Within transition-state theory on HSE06-D3(BJ)//r2SCAN+rVV10, the reaction O-H* + HfCp2Cl2 → O-Hf(C5H5)2Cl* + HCl (HfCp2Cl2 = dichlorobis(cyclopentadienyl)hafnium) on OH-terminated amorphous Ta2O5 (4.7 OH nm⁻²) (1.27 nm² periodic slab, gas held at 10 Pa) (remark: r2SCAN+rVV10 missed its lab check on sticking probabilities; one patch of a glass that a learned potential made; the slab has a lower form; with estimated vibrations) is found to have an Arrhenius activation energy at 250 °C, relative to the adsorbed state of 0.73 eV, a log10 k_fwd (k_fwd in s⁻¹, adsorbed reactant) at 250 °C of 4.4, a log10(k_rev/s⁻¹) at 250 °C of 10.6 and a log10 of the reaction probability per impingement at T = 250 °C of 0.0.